Crystal  Symmetry  Case  Method  Remark  Result  measured
orthorhombic KO  No. 64  +0.75% uniaxial strain along [100]  B1WC  -  calculated band gap 3.83 eV  -
tetragonal Pd$_5$PbGe  No. 123  -  DFT (PBEsol)  -  near-Fermi-level density of states (DOS, window half-width ≈ 0.2 eV) 0.143 states/eV per atom; VRH shear modulus G 59.22 GPa; Hill Young's modulus E$_H$ 158.4 GPa; elastic stiffness coefficient c$_{11}$ 222.4 GPa; elastic stiffness coefficient c$_{12}$ 148.4 GPa; elastic stiffness coefficient c$_{13}$ 122.5 GPa  -
hexagonal RuCo$_5$  No. 189  -  PET-OMat-S (machine-learned potential)  -  cell volume per atom 11.2 Å³/atom  -
tetragonal UPt$_2$In  No. 139  -  OFR2  -  net magnetic moment μ 0.00 μ_B/atom  -
Al6BAs7  R3m  -  GFN1-xTB (tight binding)  -  cell volume per atom 20.5 Å³/atom  -
tetragonal TaIrNi$_2$  No. 123  -  HSE06 hybrid DFT  -  near-Fermi-level density of states (DOS, window half-width ≈ 0.2 eV) 0.238 states/eV per atom; average v$_F$ 3.481 10⁵ m/s; VRH shear modulus G 132.1 GPa; Hill Young's modulus E$_H$ 341.6 GPa; elastic stiffness coefficient c$_{11}$ 422.3 GPa; elastic stiffness coefficient c$_{12}$ 245.4 GPa  -
MgTiO$_3$ perovskite  No. 62  -  r2SCAN meta-GGA  -  formation energy from the elements -3.21 eV/atom  MgTiO3 (geikielite, R-3): formation enthalpy = -375.8 kcal/mol, or -3.259 eV/atom
LaFeAl4  Pmma  -  HSE06 hybrid DFT  doubtful: it includes the strain energy of another functional's geometry  formation energy from the elements -0.27 eV/atom  -
InAl4As4Sb  I-4m2  +2.4% biaxial strain in the (001) plane, other dimensions held  LAK  -  calculated band gap 1.56 eV  -
ScMn3Au12  P4/mmm  -  MACE-MPA-0 (machine-learned potential)  not the ground state  cell volume per atom 17.8 Å³/atom  -
trigonal Sc$_3$Ni$_2$Cu  No. 164  -2.4% biaxial strain in the (0001) plane  r2SCAN meta-GGA  -  near-Fermi-level density of states (DOS, window half-width ≈ 0.4 eV) 0.644 states/eV per atom; strain-induced change in total energy 11.20 meV atom⁻¹; direction-averaged in-plane stress σ$_{ip}$ (positive for tension) -4.669 GPa  -
trigonal Pt$_5$S$_3$Se$_6$Te  No. 156  -  r2SCAN+D3(BJ)  -  near-Fermi-level density of states (DOS, window half-width ≈ 0.4 eV) 0.244 states/eV per atom  -